{"compound": "TaSe2H", "space_group": "R3m", "system": "in the unit cell of TaS2H", "method": "SCAN+rVV10", "calculated minimum direct band gap [eV]": 2.299}
{"compound": "PdTi8", "space_group": "I4/mmm", "method": "r²SCAN", "formation enthalpy [eV atom⁻¹]": -0.08}
{"compound": "Ta2GeC", "space_group": "P63/mmc", "method": "r2SCAN+SOC", "mean atomic volume [Å³ per atom]": 14.1}
{"compound": "Li5HF4", "space_group": "R-3m", "system": "biaxially strained by +2% in the (0001) plane", "method": "PET-MAD-S 1.6 (machine-learned potential)", "strain-induced change in total energy [meV per atom]": 3.057, "mean in-plane stress σ∥ (positive = tensile) [GPa]": 2.955}